DFT results

When NbRh2Zn [I4/mmm, No. 139] is calculated with HSE06, the bulk modulus is 230 GPa. When CaHfNb2B8 [Immm, No. 71] is calculated with PET-OMat-S (machine-learned potential), the bulk modulus is 226 GPa.